When a regular Si-Si bond with added 2 H (charge 0; 1.3 Å into the Si from the interface; nearest its centre are Si at 1.2 Å, H at 1.3 Å and O at 2.0 Å) in a stack of nitrided SiO2 on Si(001) is calculated with PBEsol on HSE06 geometries (remark: atoms' shifts narrowly missed their lab check; one small model of the interface), the defect-induced Si 2p core-level binding-energy shift without final-state effects, for an individual atom 3.1 Å from the defect centre is 0.02 eV, the defect-induced Si 2p core-level binding-energy shift without final-state effects, for an individual atom 3.4 Å from the defect centre is 0.08 eV, the defect-induced N 1s core-level binding-energy shift without final-state effects, for an individual atom 3.7 Å from the defect centre is -0.10 eV, the mean initial-state Si 2p core-electron binding energy shift (ΔCEBE) induced by the defect on 2 atoms lying 3.8 Å from its centre is -0.01 eV, the defect-induced Si 2p core-level binding-energy shift without final-state effects, for an individual atom 3.9 Å from the defect centre is 0.05 eV and the mean initial-state Si 2p core-electron binding energy shift (ΔCEBE) induced by the defect on 2 atoms lying 4.2 Å from its centre is -0.07 eV.